DFT results

formula & symmetry & case & theory & remark & result \\
\hline
LiRuF$_{6}$ & P312 & neutral point defect F$_\text{i}$, supercell size: 24 atoms & HSE06 & - & computed maximum bandgap in the neighbourhood of the Fermi energy 2.599 eV; computed E$_{gap}$ (HOMO-LUMO) 2.599 eV; M$_{tot}$ per cell 8 μ_B; largest atomic spin magnetic moment 2.274 μ_B \\
MgFeIr2 & Fm-3m & (110) surface, 6.4 Å film & PBEsol & - & density of electronic states g(E) within roughly 0.2 eV on either side of the Fermi level 1.052 states/eV per atom; electron spin polarization in an energy window around E$_{F}$ 5.11 %; largest atomic spin magnetic moment 2.788 μ_B; magnetocrystalline anisotropy energy (positive for an easy axis) 1.842 meV atom⁻¹; E$_{MCA}$/A of the film (> 0 for easy axis) 13.76 mJ/m²; orbital magnetic moment of the most magnetic element 0.115 μ_B \\
MgIrZn$_{2}$O$_{6}$ & R3 & neutral point defect Zn$_\text{Ir}$, supercell size: 40 atoms & LDA & - & density of electronic states g(E) within roughly 0.4 eV on either side of the Fermi level 0.449 states/eV per atom \\
Ca$_{2}$LaAg$_{2}$Ge$_{2}$ & - & (11-20) thin film, film thickness ~11 Å, plane indexed on the ordered lattice, Au replacing the outermost Ag atoms & HSE06 & - & workfunction 3.26 eV \\
NbTi$_{2}$Si$_{2}$C$_{5}$ & P3m1 & point defect N$_\text{C}$ (next to 3 Si and 1 Ti), 1-in-15 replacement & HSE06 & - & density of electronic states g(E) within roughly 0.4 eV on either side of the Fermi level 0.268 states/eV per atom \\
Pt$_{3}$Pd$_{7}$ & C2/m & (100) facet, 13.7 Å slab & LDA & - & density of electronic states g(E) within roughly 0.2 eV on either side of the Fermi level 2.054 states/eV per atom \\
Ta$_{2}$SiGe & Pmm2 & neutral point defect Ta$_\text{Si}$, supercell size: 32 atoms & r²SCAN & - & avg. 1NN radial relaxation around the defect (+ outward, − inward) 0.024 Å; greatest distance moved by any host atom 0.243 Å \\
2H-SnS2 & P-3m1 & Mn substituting for Sn, 1 in 9 & r²SCAN & - & M$_{tot}$ per cell 3 μ_B; largest atomic spin magnetic moment 3.213 μ_B \\
Ni3GeSi & P-6m2 & (11-20) surface, 11.4 Å film & PBEsol & - & workfunction 4.97 eV \\
Lu$_{3}$HfN$_{4}$ & Cmmm & - & r²SCAN & - & density of electronic states g(E) within roughly 0.4 eV on either side of the Fermi level 0.141 states/eV per atom \\
NaAgBi2W4O16 & Cm & - & r²SCAN & doubtful: two programs disagree under PBEsol & hole eff. mass (directional harmonic avg.) 3.382 m_0 \\
Ca2Pt3PdAl4 & P-4m2 & Ir substituting for Pt (4-fold site), 1 in 12 & r2SCAN+SOC & - & density of electronic states g(E) within roughly 0.4 eV on either side of the Fermi level 0.453 states/eV per atom \\